Calculated properties

monoclinic Tl2SnF2Cl4 (C2/m); rev-vdW-DF2; calculated smallest valence-to-conduction band gap at the same k-point 3.036 eV
rhombohedral In4Al3P5As2 (R3m), +3% [11-20] uniaxial strain, lateral dimensions fixed; r2SCAN; calculated smallest valence-to-conduction band gap at the same k-point 1.150 eV
CSe2 (P42/mnm); HISS; calculated smallest valence-to-conduction band gap at the same k-point 3.473 eV
rhombohedral AgCN (R3m), (11-20) plane strained biaxially by +1%; r²SCAN+D3(BJ) (remark: doubtful: it relaxed to a cell whose proportions differ from the given one's by over 8%); calculated smallest valence-to-conduction band gap at the same k-point 3.679 eV
monoclinic Bi2WO6 (C2/m); B1WC; calculated smallest valence-to-conduction band gap at the same k-point 3.315 eV
orthorhombic SeO2 (Pmc21), (010) plane strained biaxially by -1%; GAM; calculated smallest valence-to-conduction band gap at the same k-point 4.170 eV
SnZrO3 (P4mm), -1% uniaxial strain along [110]; WC; calculated smallest valence-to-conduction band gap at the same k-point 2.108 eV
triclinic C18H14O2S2 (P-1), pressurized to 2 GPa; HSE06+D3(BJ); calculated smallest valence-to-conduction band gap at the same k-point 1.529 eV; hole effective mass (harmonic mean over directions) 1.341 m₀
monoclinic C2H6Hg (P21/c), pressurized to 1 GPa; Hartree-Fock; calculated smallest valence-to-conduction band gap at the same k-point 11.44 eV
orthorhombic Cs2Cu2SnTe4 (C222); r2SCAN; calculated smallest valence-to-conduction band gap at the same k-point 0.177 eV
monoclinic CsBi4Te6 (C2/m), (100) plane strained biaxially by +1%; PBEsol; calculated smallest valence-to-conduction band gap at the same k-point 0.394 eV; vs experiment: unstrained CsBi4Te6 (C2/m): band gap 0.08 eV (approximate)
orthorhombic SrSn3Ti4O12 (Amm2), pressurized to 8 GPa; GW (G₀W₀@r²SCAN); calculated smallest valence-to-conduction band gap at the same k-point 2.445 eV